First-principles data

Calculations on O_Se defect in a free-standing GaSe monolayer with HSE06 (remark: depends on the cell's size; the defect holds the carrier little better than the perfect sheet does; such values missed their lab check) yield a transition level above valence band (-1/-2) of 3.54 eV, a transition level below conduction band (-1/-2) of -0.70 eV and a transition level relative to the vacuum level (-1/-2) of -2.77 eV.